We ran hybrid DFT (HSE06) on OsCs2O2Cl4 (space group C2/m) (remark: without LO-TO splitting) and found that its highest optical phonon frequency at Γ is 993 cm-1.
When MgPt2In (space group Pmm2) is calculated with hybrid DFT (HSE06), the density of electronic states g(E) within roughly 0.2 eV on either side of the Fermi level is 0.227 states/eV per atom and the average electron speed at the Fermi level is 12.36 10⁵ m/s.
When Ti2NbPd (space group Cmmm) is calculated with DFT (PBEsol) (remark: doubtful: it relaxed to a cell whose proportions differ from the given one's by over 8%), the V/N is 15.9 Å³/atom.
When RuWHf2 (space group P4/mmm) is calculated with DFT (PBEsol), the V/N is 17.2 Å³/atom.